First-principles data

| Formula | Space group | Case | Theory | Remark | Fault energy per unit area [mJ/m²] |
|---|---|---|---|---|---|
| Be | P63/mmc, #194 | (10-12) coherent twin boundary | RPBE on r2SCAN geometries | not checked against measurements | 663 |
| SiC | P63mc, #186 | single Shockley stacking fault (1SSF) (3,1) on the (0001) plane, 4H polytype, Zhdanov stacking sequence running towards the silicon face, 3% compression perpendicular to the plane, constant-stress conditions with the mechanical work included | r²SCAN | not checked against measurements | 18.0 |
| Ru | Fm-3m, #225 | twin lamella with a thickness of 3d (d = interplanar spacing) on (111), both boundaries taken together | RPBE on r2SCAN geometries | not checked against measurements | -482 |
| BN | F-43m, #216 | (111) coherent twin boundary, rotation twin, n = 2×10²⁰ cm⁻³ | r²SCAN | not checked against measurements | 101 |